Computed values

r2SCAN+rVV10 run on BaZrTe3 (space group Pnma) finished: heat of formation = -1.48 eV per atom
r2SCAN run on Ba4Pd2Ge (space group I-42d) finished: heat of formation = -0.55 eV per atom
r2SCAN+rVV10 run on WSeS (space group P-6) finished: heat of formation = -0.74 eV per atom
r2SCAN run on NaLi3Cu2Sn2 (space group R3m) finished: heat of formation = -0.24 eV per atom